Simulation summary

CdLa2P2Te (P-6m2) | DFT (PBE) | electron band mass: 0.64 mₑ
Sc₂TaNbO₈ (Immm, no. 71) | r2SCAN meta-GGA | electron band mass: 0.96 mₑ
K₄NaAgCl₆ (Cmmm, no. 65), +2.25% shear strain between [010] and [001] | revPBE+D3(BJ) | electron band mass: 0.54 mₑ
Y₂ScAlO₆ (P-6m2, no. 187) | AM05 | electron band mass: 0.90 mₑ
molybdenum diselenide, free-standing 2D crystal | DFT (PBE) | electron band mass: 0.53 mₑ
K₄ZnP₂ (C222₁, no. 20), +4.5% biaxial strain in the (001) plane | TPSS | electron band mass: 0.26 mₑ
ordered Ge₀.₁₂₅Si₀.₈₇₅C (P3m1, no. 156) | DFT (PBE) | electron band mass: 0.36 mₑ
KAlGeO₄ (P31c, no. 159) | r2SCAN meta-GGA | electron band mass: 0.47 mₑ